DFT results

Task: estimate the r2SCAN on r2SCAN+rVV10 geometries result for a C atom (in C11H20O2; bonded to 4 C; one of 2 alike) of reacted 2,2,6,6-tetramethyl-3,5-heptanedione (enol) (turned into C12H23O2 (with CH3 from the slab, on Si)) on amorphous SiO2 with 2.1 OSiMe3 and 2.1 OH per nm² (coverage 0.69 per nm²) (remark: one small patch, and a learned potential made the glass; the surface is metastable, as it has a lower form; other products may be lower).
Answer: initial-state Bader charge of C (no core hole) 0.09 e, final-state Bader charge of C, including the core-hole charge -0.98 e, gain in QTAIM electron population of the adsorbate due to the core hole (exaggerates the charge transfer) 0.17 and spread of the C 1s initial-state shifts across like atoms (highest minus lowest) 0.18 eV